tungsten(VI) oxide (P-42<sub>1</sub>m, #113) (+1.5% equibiaxial strain in (001)) was studied in B3LYP, where its lowest Γ-point phonon frequency excluding acoustic modes (imaginary reported as negative) equals 64.09 cm^-1.

Rb<sub>2</sub>AgRhH<sub>6</sub> (P-3m1, #164) (-3% equibiaxial strain in (0001)) was studied in DFT-PBEsol, where its lowest Γ-point phonon frequency excluding acoustic modes (imaginary reported as negative) equals 32.70 cm^-1, its mean electronic dielectric constant ε<sub>∞</sub> equals 3.923, its directionally averaged long-wavelength refractive index equals 1.981 and its birefringence n<sub>∥</sub> − n<sub>⊥</sub> relative to the optic axis equals 0.483.

orthorhombic tridymite (SiO2) (C2221) (-2% biaxial strain in the (100) plane) was studied in DFT-PBEsol, where its lowest Γ-point phonon frequency excluding acoustic modes (imaginary reported as negative) equals 46.85 cm^-1.

Within SOGGA, magnesium hexafluorozirconate (Fm-3m, #225) is found to have a lowest Γ-point phonon frequency excluding acoustic modes (imaginary reported as negative) of 25.26 cm^-1, a mean electronic dielectric constant ε<sub>∞</sub> of 2.027, a directionally averaged long-wavelength refractive index of 1.424 and a birefringence n<sub>∥</sub> − n<sub>⊥</sub> relative to the optic axis of 0.000.